## (10-17) BiAl(BO3)2 surface (No. 148)
DFT-r2SCAN results
surface energy: 0.8 J/m2

## (101) CaBi2Ta2O9 surface (No. 139)
DFT-r2SCAN results
remark: perhaps lowered by a distortion
surface energy: 0.9 J/m2

## Na2OsO4 (P-62m)
r2SCANh results
calculated least direct gap: 1.55 eV
density: 6.11 g/cm³
energy above competing phases: 10 meV/atom

## Zn4B6O13 (No. 217)
DFT-HSE06 results
calculated least direct gap: 5.65 eV
experimental value: band gap 5.8 eV